{"formula": "wurtzite ZnO containing 8.33 at.% beryllium relative to total cations", "case": "(0001) film at +3% biaxial strain, one quasi-random Zn44Be4O48 cell, single domain", "xc": "r2SCAN meta-GGA", "remark": "the same calculation in r2SCAN+rVV10 missed its lab check", "d33,f along the film normal [pm/V]": 9.91}
{"formula": "polar orthorhombic (Pca21) HfO2 with Sn on 6.25% of the cation sites", "case": "(001) film at 0% biaxial strain, one quasi-random Hf30Sn2O64 cell, single domain, axis 1 the long one and 3 along the polarization as counted from fluorite", "xc": "DFT-LDA", "remark": "not checked against measurements", "d33,f along the film normal [pm/V]": -4.01}
{"formula": "polar o-HfO2 with 6.25% of the cations replaced by Nd and 1.56% of the O sites left vacant as compensation", "case": "(001) film at 0% biaxial strain, one quasi-random Hf30Nd2O63 cell, single domain, axis 1 the long one and 3 along the polarization as counted from fluorite", "xc": "DFT-LDA", "remark": "not checked against measurements", "d33,f along the film normal [pm/V]": -4.19}
{"formula": "polar Pca2₁ phase of HfO2 with 3.12 cat.% Ba and 3.12 cat.% Mo", "case": "stress-free, one quasi-random Hf30BaMoO64 cell, single domain, axis 1 the long one and 3 along the polarization as counted from fluorite", "xc": "HSE06 hybrid DFT", "remark": "not checked against measurements; functionals disagree widely", "d33,f piezo coefficient of a clamped thin film (c-axis direction) [pm/V]": -8.36}